Q: What does r²SCAN+rVV10 give for HfInCuS3 in Cmcm?
A: The total magnetic moment per atom is 0.00 μ_B/atom.

Q: What does HSE06 give for ZnPb15S32 in C2?
A: The total magnetic moment per atom is 0.00 μ_B/atom.

Task: estimate the r²SCAN result for OsSi4P4 in P1.
Answer: total magnetic moment per atom 0.00 μ_B/atom

Q: What does r²SCAN give for TaTiGe4 in F222?
A: The total magnetic moment per atom is 0.00 μ_B/atom.